crystal & space group & system & method & remark & result \\
\hline
Ti2VSi2Ge(010) surface & No. 65 & thickness t = 6.4 Å & r2SCAN & doubtful & net magnetic moment 0.12 μB/atom \\
Pd2Si & No. 157 & substitutional antimony impurity at the silicon site (Sb_Si) (site 2 of 2), site fraction 1/9 & vdW-DF-C09 & - & density of states within about 0.4 eV of the Fermi level 0.193 states/eV per atom \\
Mg2Au3Bi(101) surface & No. 123 & thickness t = 6.3 Å & PBEsol & - & work function 3.77 eV \\
Zr4GeP2 & No. 11 & neutral zirconium monovacancy (V_Zr) (next to 4 P), periodic cell with 28 atoms & r2SCAN+rVV10 & - & density of states within about 0.4 eV of the Fermi level 0.461 states/eV per atom \\
Mg2SiO4 & No. 141 & substitutional niobium impurity at the magnesium site (Nb_Mg), site fraction 1/8 & SCAN & doubtful: it includes the strain energy of another functional's geometry & substitution energy 4.38 eV \\
YZr3Al8 & P3m1 & - & HSE06 & doubtful: it includes the strain energy of another functional's geometry & formation energy -0.59 eV/atom \\
Ir5Rh4(001) surface & No. 139 & thickness t = 3.8 Å & PBEsol & - & computed band gap 0.00 eV \\
Zn3TlInSe6 & No. 146 & - & WC & - & energy of mixing from Zn3In2Se6 and Zn3Tl2Se6 in the R3 structure 0.680 meV/atom \\